* zircon-type ZrSiO4, point defect N(O), lowest formation energy configuration for each q: HSE06 hybrid DFT (remark: not checked against measurements) lowest principal value of the elastic dipole tensor for q = -1, EF = E_VBM (positive = expansive) 3.4 eV, P2 (principal elastic dipole components ordered P1 ≤ P2 ≤ P3, positive = expansive), q = -1, EF = E_VBM 4.4 eV, highest principal component of the elastic dipole tensor, P_max (charge state -1, Fermi level at the valence band maximum, positive for expansion of the host) 7.3 eV
* sinoite (Si2N2O), migration of the Ti interstitial, path: the lowest for long-range travel along one line, charge +2: HSE06 hybrid DFT (remark: a rival form or path lies close; the supercell may bias an open shell's anisotropy; not checked against measurements) lowest eigenvalue of the saddle-point elastic dipole tensor relative to the orientation-averaged ground state (positive for lattice expansion) 2.0 eV, ΔP2 (ΔP1 ≤ ΔP2 ≤ ΔP3), principal values of the saddle-point elastic dipole minus the orientation-averaged ground-state dipole, positive = expansive 2.8 eV, maximum eigenvalue of the elastic dipole difference P_saddle − ⟨Pgs⟩, with ⟨ ⟩ the average over orientations (positive = expansive) 11.0 eV
* intermetallic La3Pt2 in R-3, DFT-r2SCAN optimised crystal structure: r2SCAN+SOC + Boltzmann transport with a constant mean free path (remark: the same calculation in r2SCAN missed its lab check; the mean Hall coefficient's sign depends on the scattering that is assumed) low-field ordinary Hall constant at 295 K for a field applied along the a direction (positive if hole-like) -8.48 ×10⁻¹⁰ m³/C, initial slope dρ_H/dB of the ordinary Hall resistivity at 295 K for B ∥ c (negative if electron-like) 0.922 ×10⁻¹⁰ m³/C, direction-averaged initial slope dρ_H/dB of the ordinary Hall resistivity at 295 K (negative if electron-like) -5.34 ×10⁻¹⁰ m³/C
* amorphous organosilicate dielectric (SiCOH) containing one -CH3 group per silicon atom (simulated as Si22C22O33H66), one triplet O2 molecule, at the transition state in the bottleneck of one simulation cell, centered 1.68 Å from the nearest atom of the unperturbed glass, shortest contact O···H 2.18 Å: r2SCAN+rVV10 (remark: the glass is a bond-switching model; the search can miss sites where the gas takes an electron or reacts; what the saddle joins is unconfirmed; the barrier is only a lower bound for its path; a lower path may be missing; the top is approximate, as no saddle converged) highest harmonic eigenfrequency of the guest with the glass immobilised 1630 cm^-1, 2nd highest harmonic frequency from the guest-only partial Hessian 180 cm^-1, 3rd largest harmonic wavenumber of the guest species with the host immobilized 160 cm^-1, guest harm. vib. freq. (4th highest, glass fixed) 130 cm^-1, guest harm. vib. freq. (5th highest, glass fixed) 100 cm^-1
* Pb atom inserted into amorphous InGaZnO4, total charge +2, sample mean over the set of cells: r2SCAN meta-GGA (remark: not checked against measurements; a learned potential made the glass; a lower path may be missing) migration energy barrier to a distance of 10 Å, referenced to the lowest site 2.91 eV
* amorphous InGaZnO4, O atom (bonded to 1 In and 2 Zn; to 1 In and 3 Zn without the defect; 3.69 Å from the defect) at an O vacancy (charge +2; the missing O was bonded to 1 In, 1 Ga and 1 Zn; nearest metals In at 1.7 Å, Zn at 2.1 Å, Zn at 3.0 Å, Ga at 3.1 Å and Ga at 3.4 Å): r2SCAN meta-GGA (remark: such values missed their lab check; a learned potential made the glass; includes a lasting rearrangement of the glass) ¹⁷O NMR quadrupolar coupling parameter C_Q 3.13 MHz, EFG asymmetry parameter η 0.60
* gas-phase reaction SiH2Cl2 + HF → SiHFCl2 + H2: ωB97M-V//PBE0-D3(BJ) in PySCF (remark: not checked against measurements; the barrier from the reactants' complex may be much higher) apparent enthalpy barrier of the single step at 298 K, relative to infinitely separated reactants 122.5 kJ mol⁻¹
* the reaction cyclo[CH2CH2CH2CH2CH2CH2CH2CH]* → cyclo[CH2CH2CH2CH2CH2CH2CHCH]* + H* on Rh(111): harmonic transition-state theory on rev-vdW-DF2 (remark: this method missed its lab check on barriers) decadic logarithm of the forward rate coefficient in s⁻¹ at 200 °C 10.0, decadic logarithm of the forward rate coefficient in s⁻¹ at 300 °C 10.6, decadic logarithm of the forward rate coefficient in s⁻¹ at 400 °C 11.0, log10 of the backward rate constant in site⁻¹ s⁻¹ at 300 °C and unit coverages 4.8
* gas-phase reaction AlHI2 → AlI2 + H: PBE0-D3(BJ) (remark: not checked against measurements) bond dissociation enthalpy (BDE) at 298 K 313.5 kJ mol⁻¹, reaction entropy change at 298 K, 1 bar 115 J/(mol K)
* bare, unpassivated (-111) surface of the monoclinic polymorph of ZrO2, N atom (in C9H24HfN3; bonded to 2 C and Hf) of the adsorbed product of the step Hf(NEtMe)4 → Hf(NEtMe)3* + NEtMe*, adsorbed at a surface density of 0.75 × 10¹⁴ per cm²: r2SCAN ΔSCF on r2SCAN+rVV10 geometries (remark: its lab check passed, but had no case like this; the product may have lower forms) EB(N 1s) (adsorbate-free surface E_vac = 0, calibrated to one experimental line) 402.82 eV
* the gas-phase ion-pair formation e⁻ + InMe2(NiPr2) → InMe(NiPr2)⁺ + CH3⁻ + e⁻: r2SCAN-D4//ωB97X-D3(BJ) (remark: not checked against measurements) reaction threshold energy from thermochemistry at 0 K 8.09 eV
* gaseous ZnMe(hmds), name: (bis(trimethylsilyl)amido)(methyl)zinc: ωB97M-V//ωB97X-D3(BJ) (remark: the ion is at best metastable) Zn 4s character of the excess-electron orbital in the relaxed anion 43 %, C 2p character of the excess-electron orbital in the relaxed anion 11 %, C 2s character of the excess-electron orbital in the relaxed anion 5 %, N 2p character of the excess-electron orbital in the relaxed anion 5 %, fraction of the excess-electron orbital not spanned by the occupied free-atom shells at the anion equilibrium geometry 30 %, root-mean-square orbital radius r_rms of the excess electron (relaxed anion) 2.4 Å